Task: estimate the DFT (LDA) result for a (100)-oriented surface of MoAs2 (I4/mmm) (t_film = 8.4 Å) (remark: doubtful: it includes the strain energy of another functional's geometry).
Answer: γ_surf 1.24 J/m²

Q: What does EAM (force field) give for a (010)-oriented surface of W2Mo3 (Fmmm) (t_film = 4.4 Å)?
A: The γ_surf is 2.31 J/m².

Q: What does PET-MAD-S 1.6 (machine-learned potential) give for the (110) surface of TaRu2Al (P4/mmm) (6.6 Å film)?
A: The γ_surf is 2.78 J/m².

Task: estimate the PET-OMat-S (machine-learned potential) result for a (001)-oriented surface of rutile VO2 (P4_2/mnm) (t_film = 4.2 Å).
Answer: γ_surf 1.67 J/m²

Q: What does DFT-PBE give for a (100)-oriented surface of In2GaAl2Sb5 (Imm2) (t_film = 6.8 Å)?
A: The γ_surf is 0.45 J/m².

Q: What does DFT (LDA) give for a (101)-oriented surface of L10 PdPt (P4/mmm) (t_film = 9.0 Å) (remark: doubtful: it includes the strain energy of another functional's geometry)?
A: The γ_surf is 2.12 J/m².

Task: estimate the PET-OMat-S (machine-learned potential) result for the (010) surface of SnS (Pnma) (4.0 Å film).
Answer: γ_surf 0.21 J/m²

Q: What does r2SCAN+D4 give for a (11-20)-oriented surface of Mg3ZnO4 (P3m1) (t_film = 4.9 Å) (remark: doubtful: it includes the strain energy of another functional's geometry)?
A: The γ_surf is 1.50 J/m².

Q: What does EAM (force field) give for a (010)-oriented surface of Fe4Ni (Fmmm) (t_film = 4.0 Å)?
A: The γ_surf is 1.62 J/m².

Q: What does CHGNet 0.3.0 (machine-learned potential) give for a (111)-oriented surface of Rb2OsBr6 (Fm-3m) (t_film = 6.0 Å)?
A: The γ_surf is 0.03 J/m².

Task: estimate the WC result for the (110) surface of MoGeSi (I4mm) (4.6 Å film) (remark: doubtful: it includes the strain energy of another functional's geometry).
Answer: γ_surf 2.05 J/m²

Task: estimate the SevenNet-0 (machine-learned potential) result for the (001) surface of CuZr2 (I4/mmm) (16.6 Å film).
Answer: γ_surf 1.79 J/m²

Q: What does DFT (LDA) give for a (100)-oriented surface of alpha-TiPt (t_film = 9.1 Å) (remark: doubtful: it includes the strain energy of another functional's geometry)?
A: The γ_surf is 2.33 J/m².

Q: What does DFT-PBE give for a (110)-oriented surface of TiCo2Hg (Fm-3m) (t_film = 8.6 Å)?
A: The γ_surf is 1.47 J/m².

Q: What does DFT-PBE give for a (110)-oriented surface of KTlI2 (P4/mmm) (t_film = 15.3 Å)?
A: The γ_surf is 0.10 J/m².

Q: What does DFT (LDA) give for a (010)-oriented surface of SnHfS3 (Pnma) (t_film = 5.5 Å)?
A: The γ_surf is 0.81 J/m².